We ran DD-r2SCAN on Zr on Al's site next to a vacancy of N in wurtzite AlN in P63mc (in its lowest form at each charge) (remark: not checked against measurements) and found that its (+/0) level relative to the valence band maximum is 3.75 eV, its pressure coefficient of the (+1/0) charge transition level with respect to the valence band edge is 4 meV/GPa and its ∂(E_CBM − ε(+1/0))/∂P is 40 meV/GPa.
We ran r²SCAN on oxygen-site bromine in monoclinic hafnium dioxide in P21/c (O site with Hf coordination number 3 and average bond distance 2.08 Å, supercell moment 1 μB for charge +2, 0 μB for charge +1) (remark: it has rearranged away from the named sites; one charge is never the lowest (negative U); this method missed its lab check) and found that its (2+/+) level relative to the valence band maximum is 0.02 eV and its (2+/+) level's depth below the conduction band minimum is 4.57 eV.
When N_S in freestanding 1L MoS2 (2H phase, biaxial strain ε = +2%) is calculated with dielectric-dependent range-separated hybrid r2SCAN (remark: such values missed their lab check), the (+/0) level relative to the valence band maximum is 0.22 eV, the (+/0) level's depth below the conduction band minimum is 2.02 eV, the ε(+1/0) vs. vacuum is -6.29 eV, the (0/-) level relative to the valence band maximum is 1.24 eV, the (0/-) level's depth below the conduction band minimum is 1.00 eV and the ε(0/-1) vs. vacuum is -5.26 eV.
When Se_W in free-standing monolayer 2H-WSe2 under 2% biaxial compressive strain is calculated with rev-vdW-DF2 (remark: such values missed their lab check), the (+/0) level relative to the valence band maximum is -0.05 eV, the (+/0) level's depth below the conduction band minimum is 1.59 eV, the ε(+1/0) vs. vacuum is -5.28 eV, the (0/-) level relative to the valence band maximum is 1.06 eV, the (0/-) level's depth below the conduction band minimum is 0.48 eV and the ε(0/-1) vs. vacuum is -4.17 eV.
When the nitrogen-on-oxygen substitutional defect in InGaZnO4 (amorphous) (O site, original bond lengths 1.96 Å (Zn), 2.03 Å (In), 2.08 Å (In)) is calculated with r²SCAN (remark: a learned potential made the glass; not checked against measurements, and a related check on crystals missed; one site in one model; in a larger cell the conduction band may take its electrons), the (+/-) level relative to the valence band maximum is 0.66 eV.
We ran G0W0@r2SCAN + r2SCAN+rVV10 relaxation energies on boron-site tungsten in h-boron nitride in P63/mmc (remark: spin-orbit coupling matters here, and is left out; less sure for a partly filled d or f shell; the host's gap may be too narrow; not converged with the cell's size; not checked against measurements) and found that its (0/-) level relative to the valence band maximum is 4.19 eV.
We ran r2SCAN+rVV10+SOC on a vacancy of In beside a vacancy of Se in free-standing monolayer InSe (remark: such values missed their lab check) and found that its (2+/+) level relative to the valence band maximum is -0.81 eV, its (2+/+) level's depth below the conduction band minimum is 2.85 eV, its ε(+2/+1) vs. vacuum is -7.05 eV, its (+/0) level relative to the valence band maximum is 0.77 eV, its (+/0) level's depth below the conduction band minimum is 1.27 eV and its ε(+1/0) vs. vacuum is -5.47 eV.
When silicon-site sodium in orthorhombic Si2ON2 (disilicon dinitride oxide) in Cmc21 is calculated with r2SCAN with HSE06 band edges + a polaron self-interaction correction (remark: an unsure finite-size correction; the host's gap may be too narrow; the carriers probably lie mostly on the host's atoms), the (2-/3-) level relative to the valence band maximum is 3.54 eV and the (2-/3-) level's depth below the conduction band minimum is 3.08 eV.
We ran HISS on the hydrogen interstitial adjacent to silicon-site magnesium in α-quartz silicon dioxide (spin state with total moment 1 μB for defect charge 0 and 0 μB for defect charge -1) (remark: this method missed its lab check) and found that its (0/-) level relative to the valence band maximum is 2.52 eV and its (0/-) level's depth below the conduction band minimum is 6.46 eV.
We ran dielectric-dependent range-separated hybrid r2SCAN on Sn on S's site in free-standing monolayer 2H-WS2 (remark: such values missed their lab check) and found that its (-/2-) level relative to the valence band maximum is 2.93 eV, its (-/2-) level's depth below the conduction band minimum is -0.01 eV and its ε(-1/-2) vs. vacuum is -3.50 eV.
We ran HSE on O interstitial in 3:2:1 (In:Ga:Zn) amorphous In-Ga-Zn oxide (at a site where it rests at charge 0 as a peroxide ion, with O bonded to In at 2.13 Å, and O bonded to In at 2.26 Å, In at 2.36 Å, In at 2.37 Å) (remark: a learned potential made the glass; not checked against measurements, and a related check on crystals missed; one site in one model) and found that its (0/2-) level relative to the valence band maximum is 1.81 eV.
When the palladium interstitial in α-trisilicon tetranitride is calculated with G0W0@r2SCAN + r2SCAN relaxation energies (remark: a lower state may be missing; less sure for a partly filled d or f shell; the host's gap may be too narrow; not converged with the cell's size; not checked against measurements), the (+/0) level relative to the valence band maximum is 2.59 eV and the (0/2-) level relative to the valence band maximum is 5.70 eV.
When gallium-site chromium in zinc blende gallium(III) arsenide in F-43m (spin state with total moment 2 μB for defect charge +1 and 3 μB for defect charge 0) is calculated with DD-r2SCAN (remark: may be a broken-symmetry spin state), the (+/0) level relative to the valence band maximum is 0.16 eV and the (+/0) level's depth below the conduction band minimum is 1.19 eV. When GaAs (F-43m) is measured, the defect level above the valence band is 0.5 eV (for Cr, hole trap, donor-like, Cr3+/Cr4+ level of isolated Cr on Ga site, approximate, photocapacitance and DLTS) and the defect level above the valence band is 0.4 eV (for Cr, donor, substitutional, absorption photoionization).
We ran DD-r2SCAN on W on Si's site in 4H-SiC in P63mc (in its lowest form at each charge) (remark: not checked against measurements) and found that its (+/0) level relative to the valence band maximum is 1.75 eV, its pressure coefficient of the (+1/0) charge transition level with respect to the valence band edge is 9 meV/GPa and its ∂(E_CBM − ε(+1/0))/∂P is -6 meV/GPa. As measured, SiC (4H, P63mc) has a defect level below the conduction band of 1.45 eV (for W, deep donor (+/0), approximate optical photoionization threshold, photo-induced absorption threshold).
We ran HSE on the hydrogen interstitial adjacent to magnesium-site aluminum in rock salt magnesia (ground-state configuration in each charge state) (remark: the pair may not be bound; not checked against measurements) and found that its (2+/0) level relative to the valence band maximum is 4.33 eV, its pressure coefficient of the (+2/0) charge transition level with respect to the valence band edge is 12 meV/GPa and its ∂(E_CBM − ε(+2/0))/∂P is 52 meV/GPa.
When interstitial F in zinc-blende InP in F-43m is calculated with HSE (remark: a lower state may be missing; this method missed its lab check), the (+/-) level relative to the valence band maximum is 0.31 eV and the (+/-) level's depth below the conduction band minimum is 1.11 eV.